Calculated properties

## reaction SnH(NH2)3(g) + e⁻ → SnH(NH2)2⁻(g) + NH2(g)
PBE0-D3(BJ)//ωB97X-D3(BJ) results
remark: not checked against measurements
thermodynamic energy threshold E_thr at 0 K: 1.25 eV

## Ge-Si bond breaking by F⁻(aq) in SiGe modeled as a Ge(SiH3)(OH)2-SiH3 cluster, associative pathway, 4 additional explicit waters, etchant concentration 1 mol/L
r2SCAN-D4/SMD//B3LYP-D4 results
remark: this method missed its lab check
G(reactant complex) − G(separated reactants) at 25 °C: 11.1 kJ/mol
ΔG of TS1 for Ge-F bond formation at 25 °C with respect to the separate reactants: 32.4 kJ/mol
G_rel of the 1st intermediate (adduct, T = 25 °C, referenced to separated reactants): 24.5 kJ/mol
Gibbs energy at 25 °C of the second transition state, where the germanium–silicon bond breaks, referenced to infinitely separated reactants: 115.7 kJ/mol
ΔG of the second intermediate vs. separated reactants (bond broken, new group bound to the center, 25 °C): 110.4 kJ/mol
ΔG‡ of TS3 (step with 2 H transfers) with respect to the separated reactants at 25 °C: 114.3 kJ/mol

## amorphous indium gallium zinc oxide with an atomic ratio of In:Ga:Zn = 1:1:2, O atom (bonded to 1 In and 3 Zn at 1.94 to 2.08 Å), melt-quench model no. 4, without defects
r2SCAN with semicore states results
remark: such values missed their lab check; a learned potential made the glass
electric quadrupole coupling constant C_Q of the O-17 nucleus: -2.25 MHz

## am-Al2O3 with a surface OH concentration of 7.2 per nm², Cl atom (in CH3Cl2Si; bonded to Si; one of 2 alike) of reacted SiMeCl3 (split into CH3Cl2Si (on O) and Cl (with no bond to the surface)), θ = 0.90 nm⁻²
r2SCAN ΔSCF on r2SCAN+rVV10 geometries results
remark: its lab check passed, but had no case like this; one small patch, and a learned potential made the glass; the surface is metastable, as it has a lower form; other products may be lower
Cl 2p3/2 binding energy (referenced to the vacuum level of the adsorbate-free surface, calibrated to one measured line): 205.05 eV